Simulation summary

ring-opening step cyclo[CCCHCHCHCH]* -> CCHCHCHCHC* on the Rh(111) surface by harmonic transition-state theory on r²SCAN+rVV10//rev-vdW-DF2 (remark: the same calculation in rev-vdW-DF2 missed its lab check on barriers; the barrier may be too low, as DFT didn't follow the whole path; the slab's lower magnetic state isn't used) -> log10 of the forward rate constant in s⁻¹ at 200 °C 5.4, log10 of the forward rate constant in s⁻¹ at 300 °C 6.8, log10 of the forward rate constant in s⁻¹ at 400 °C 7.8, 300 °C reverse rate constant, log10(k/s⁻¹) 0.8
fragmentation of adsorbed Al(CH3)I into AlI and CH3 adspecies on Al-terminated Al3Ti(110) by harmonic transition-state theory on optB88-vdW//rev-vdW-DF2 (remark: the same calculation in rev-vdW-DF2 missed its lab check on barriers) -> log10 of the forward rate constant in s⁻¹ at 200 °C 7.5, log10 of the forward rate constant in s⁻¹ at 300 °C 8.4, log10 of the forward rate constant in s⁻¹ at 400 °C 8.9, log10 of the reverse reaction rate per site in s⁻¹ at unit coverages and 300 °C 12.1
dissociation of adsorbed CH3CHCH3 into adsorbed CH3CCH3 and H on the Co/Si-terminated CoSi(100) surface by harmonic transition-state theory on optB88-vdW//rev-vdW-DF2 (remark: the same calculation in rev-vdW-DF2 missed its lab check on barriers) -> log10 of the forward rate constant in s⁻¹ at 200 °C 8.4, log10 of the forward rate constant in s⁻¹ at 300 °C 9.2, log10 of the forward rate constant in s⁻¹ at 400 °C 9.8, log10 of the reverse reaction rate per site in s⁻¹ at unit coverages and 300 °C 11.9
dissociation of adsorbed SiH3F into SiH3* and F* on Si-terminated Mo5Si3(110) by harmonic transition-state theory on RPBE//rev-vdW-DF2 (remark: it probably has a faster way to split) -> log10 of the forward rate constant in s⁻¹ at 200 °C -1.4, log10 of the forward rate constant in s⁻¹ at 300 °C 1.1, log10 of the forward rate constant in s⁻¹ at 400 °C 2.9, log10 of the reverse reaction rate per site in s⁻¹ at unit coverages and 300 °C -0.2, reactive sticking coefficient at 300 °C (log10) -10.1